Crystal & Symmetry & System & Theory & Remark & Result \\
\hline
Co2TaB4 & Immm, No. 71 & - & r²SCAN+rVV10 & - & density of states N(E) averaged over approximately EF ± 0.2 eV 0.243 states/eV per atom \\
MoTa3Si2 & Cmmm, No. 65 & - & r²SCAN+SOC & - & density of states N(E) averaged over approximately EF ± 0.2 eV 0.535 states/eV per atom \\
Mo4VRu & P4/mmm & on the lattice of Nb4VRu & HSE12s & - & density of states N(E) averaged over approximately EF ± 0.2 eV 0.713 states/eV per atom \\
Lu3N2 & R-3m, No. 166 & - & PBEsol & - & density of states N(E) averaged over approximately EF ± 0.2 eV 0.524 states/eV per atom; intraband plasma frequency ωp (isotropic average) 3.157 eV; Drude ħω_p (ab-plane component) 3.633 eV; ħω_p,c 1.871 eV; direction-averaged ρλ 18.96 10⁻¹⁶ Ω m²; in-plane ρλ product 14.17 10⁻¹⁶ Ω m² \\
CuAuZr2 & P4/mmm, No. 123 & - & r2SCAN & doubtful & density of states N(E) averaged over approximately EF ± 0.2 eV 1.134 states/eV per atom \\
Sc4As3S & Cmmm & on the lattice of Sc4As3Se & HSE06 & - & density of states N(E) averaged over approximately EF ± 0.2 eV 0.215 states/eV per atom \\
AuTiZr2 & P4/mmm, No. 123 & - & AM05 & - & density of states N(E) averaged over approximately EF ± 0.2 eV 0.880 states/eV per atom; average Fermi velocity 2.593 10⁵ m/s \\
ruthenium aluminide (RuAl) & P42/mmc, No. 131 & - & AM05 & - & density of states N(E) averaged over approximately EF ± 0.2 eV 1.078 states/eV per atom \\
Sb4AlNAs4 & I-4 & +0.5% uniaxial strain along [110] & rSCAN & - & density of states N(E) averaged over approximately EF ± 0.2 eV 0.077 states/eV per atom \\
Ag2RhTi & I4/mmm, No. 139 & at 4.5 GPa & LDA & - & density of states N(E) averaged over approximately EF ± 0.2 eV 0.405 states/eV per atom; average Fermi velocity 4.189 10⁵ m/s \\
ZnGaCu & P4/nmm, No. 129 & using the CuGaAl cell parameters & HSE06 & - & density of states N(E) averaged over approximately EF ± 0.2 eV 0.277 states/eV per atom \\
In2Ir & P4/mmm, No. 123 & - & HSE06 & - & density of states N(E) averaged over approximately EF ± 0.2 eV 0.234 states/eV per atom; average Fermi velocity 9.953 10⁵ m/s \\
PdPtHfZn & F-43m, No. 216 & using the MgHfPtPd cell parameters & LDA & - & density of states N(E) averaged over approximately EF ± 0.2 eV 0.530 states/eV per atom; average Fermi velocity 5.778 10⁵ m/s \\
ZrCaSb & P4/nmm, No. 129 & - & LAK & - & density of states N(E) averaged over approximately EF ± 0.2 eV 0.290 states/eV per atom \\
Al4NAs3 & Amm2, No. 38 & under biaxial strain of +1% in the (010) plane & r²SCAN+rVV10 & doubtful: the average over energy may be far from the value at the Fermi level itself, and can even change the other way & density of states N(E) averaged over approximately EF ± 0.2 eV 0.083 states/eV per atom \\
Ag2Hf & P4/nmm, No. 129 & at 7.5 GPa & PBEsol & - & density of states N(E) averaged over approximately EF ± 0.2 eV 0.354 states/eV per atom \\
CuSrGe & P63/mmc, No. 194 & (11-20)-plane biaxial strain: +1.6%, cell clamped out of plane & LDA & - & density of states N(E) averaged over approximately EF ± 0.2 eV 0.775 states/eV per atom; strain energy per atom 4.455 meV/atom; mean in-plane stress (negative in compression) 2.063 GPa \\
NiCuNbTa & P4mm, No. 99 & - & HSE06 & - & density of states N(E) averaged over approximately EF ± 0.2 eV 0.370 states/eV per atom; average Fermi velocity 4.444 10⁵ m/s \\
ordered Mg0.5Zn1.5Ag & P6/mmm, No. 191 & - & HISS & - & density of states N(E) averaged over approximately EF ± 0.2 eV 0.239 states/eV per atom \\
SnNi2Ti & Fm-3m, No. 225 & - & rMS-RPBEl & - & density of states N(E) averaged over approximately EF ± 0.2 eV 0.624 states/eV per atom; average Fermi velocity 3.398 10⁵ m/s \\
Sr2Fe2OS2Cl2 & I4/mmm & +2% uniaxial strain along [001] & LDA & - & density of states N(E) averaged over approximately EF ± 0.2 eV 0.538 states/eV per atom; spin polarisation of the electronic states near the Fermi level -73.90 %; largest on-site spin moment 3.360 Bohr magnetons \\
TiNbAl4 & F-43m & - & SCAN & - & density of states N(E) averaged over approximately EF ± 0.2 eV 0.440 states/eV per atom \\
ordered Ge0.25Sn0.625Si0.125 & Cmm2, No. 35 & under biaxial strain of +1.5% in the (001) plane & HSE06 & - & density of states N(E) averaged over approximately EF ± 0.2 eV 0.042 states/eV per atom; strain energy per atom 3.833 meV/atom; mean in-plane stress (negative in compression) 1.288 GPa \\
AgLa5 & P4/mmm, No. 123 & (110)-plane biaxial strain: +3%, cell clamped out of plane & MS-B86bl & - & density of states N(E) averaged over approximately EF ± 0.2 eV 1.634 states/eV per atom; strain energy per atom 9.018 meV/atom; mean in-plane stress (negative in compression) 1.482 GPa \\
PtNb2Ti & P42/mmc, No. 131 & - & vdW-DF & - & density of states N(E) averaged over approximately EF ± 0.2 eV 0.779 states/eV per atom \\
AgTiB & Cmcm, No. 63 & - & SCAN & - & density of states N(E) averaged over approximately EF ± 0.2 eV 0.396 states/eV per atom \\
dititanium nitride (Ti2N) & R-3m, No. 166 & - & SOGGA & - & density of states N(E) averaged over approximately EF ± 0.2 eV 0.778 states/eV per atom; average Fermi velocity 3.126 10⁵ m/s; intraband plasma frequency ωp (isotropic average) 4.444 eV; Drude ħω_p (ab-plane component) 4.284 eV; ħω_p,c 4.748 eV; direction-averaged ρλ 8.970 10⁻¹⁶ Ω m² \\
AgPtCu & P4/nmm & on the lattice of CoPtCu & PBEsol & - & density of states N(E) averaged over approximately EF ± 0.2 eV 0.343 states/eV per atom \\
Co4MoTi5 & P4/mmm, No. 123 & under biaxial strain of -1.5% in the (110) plane & LDA & - & density of states N(E) averaged over approximately EF ± 0.2 eV 0.987 states/eV per atom \\
Ir2LaB2N & I4/mmm, No. 139 & +1.6% strain applied along the [001] axis & r²SCAN+rVV10+SOC & - & density of states N(E) averaged over approximately EF ± 0.2 eV 0.194 states/eV per atom; strain energy per atom 2.398 meV/atom; tension-positive uniaxial stress 3.770 GPa \\
Au3Mg2Sb & P-3m1, No. 164 & using the Mg2Ir3Sb cell parameters & r2SCAN & - & density of states N(E) averaged over approximately EF ± 0.2 eV 0.256 states/eV per atom; intraband plasma frequency ωp (isotropic average) 6.450 eV; Drude ħω_p (ab-plane component) 6.239 eV; ħω_p,c 6.853 eV; direction-averaged ρλ 12.00 10⁻¹⁶ Ω m²; in-plane ρλ product 12.50 10⁻¹⁶ Ω m² \\
Co2MnNiB2 & Fmm2 & +1.5% shear strain between [001] and [100] & r2SCAN & - & density of states N(E) averaged over approximately EF ± 0.2 eV 0.293 states/eV per atom; spin polarisation of the electronic states near the Fermi level -26.25 %; largest on-site spin moment 3.178 Bohr magnetons; strain energy per atom 0.869 meV/atom; shear stress τ 2.056 GPa \\